TaZrB4 (space group P6/mmm, #191) was studied in WC, where its density of states within about 0.4 eV of the Fermi level equals 0.229 states/eV per atom. Within GGA-PBE, P substituting for N in Ti3CN2 (space group P-3m1) (25% P) is found to have a density of states within about 0.4 eV of the Fermi level of 0.415 states/eV per atom. Within GGA-PBE, Nb substituting for Ti (site 3 of 3) in Ti3Cr3Al2C4 (space group P3m1) (16.7% Nb) is found to have a density of states within about 0.4 eV of the Fermi level of 0.628 states/eV per atom, a spin polarisation near the Fermi level of 28.96 %, a net spin moment of the cell of 6.434 μB and a largest spin moment on one atom of 1.486 μB. Within DFT-LDA, a neutral Hf-on-Ti antisite in CuHfTiSb3 (space group Pmm2) (24-atom cell) is found to have a density of states within about 0.4 eV of the Fermi level of 0.590 states/eV per atom. Mo2Ti (space group Fmmm, #69) was studied in r²SCAN, where its density of states within about 0.4 eV of the Fermi level equals 0.933 states/eV per atom. Within WC, a substitutional selenium impurity at the phosphorus site (Se_P) in InPd5P (space group P4/mmm, #123) (on 1 of 4 sublattice sites) is found to have a density of states within about 0.4 eV of the Fermi level of 0.270 states/eV per atom. Neutral interstitial nitrogen (N_i) in NiCo2Si6 (space group P-3m1, #164) (simulation box of 36 atoms) was studied in vdW-DF-cx, where its density of states within about 0.4 eV of the Fermi level equals 0.224 states/eV per atom. A sheet of HfSnS2Se2 was studied in GGA-PBE (remark: doubtful), where its density of states within about 0.4 eV of the Fermi level equals 0.136 states/eV per atom.